[DFT-r2SCAN] Hf3Mo3AsP2 (space group P-62m): heat of formation = -0.88 eV/atom
[r2SCAN+U] CoW(PO4)2 (space group P2_1/m, No. 11): heat of formation = -2.15 eV/atom
[DFT-r2SCAN] Ni21Ga2B6 (space group Fm-3m): heat of formation = -0.29 eV/atom
[DFT-r2SCAN] CsH3Se2O8 (space group P2_1/c, No. 14): heat of formation = -0.99 eV/atom
[r2SCAN+rVV10] C12H33F12N6NaO12Si2 (space group P-1, No. 2): heat of formation = -1.18 eV/atom
[DFT-r2SCAN] PuOSe (space group P4/nmm, No. 129): heat of formation = -2.66 eV/atom
[r2SCAN+rVV10] Rb2Ca2AsP (space group P4mm, No. 99): heat of formation = -1.01 eV/atom
[r2SCAN+rVV10] CsLu5Se8 (space group C2/m, No. 12): heat of formation = -2.08 eV/atom
[DFT-r2SCAN] Co2Pt (space group Cm, No. 8): heat of formation = -0.05 eV/atom
[DFT-r2SCAN] SrMo6Se4S4 (space group P1, No. 1): heat of formation = -0.96 eV/atom
[DFT-r2SCAN] CaAl2 (space group Imma): heat of formation = -0.33 eV/atom; vs experimental value: CaAl2 (Fd-3m): formation enthalpy = -100 kJ/mol
[DFT-r2SCAN] Ba2Sr8Mg (space group P4/mmm): heat of formation = 0.03 eV/atom